CoPd2Si4Ti2 (P-3m1), +1.6% [11-20] uniaxial strain
functional: r²SCAN
cell parameter a: 4.024 angstrom
unit cell dimension c: 9.831 angstrom
crystallographic density Dx: 5.720 g cm⁻³
⟨dNN⟩: 2.409 angstrom
shortest Ti–neighbor distance in the first coordination shell: 2.337 angstrom
maximum first-shell Ti–neighbour separation r_max: 2.528 angstrom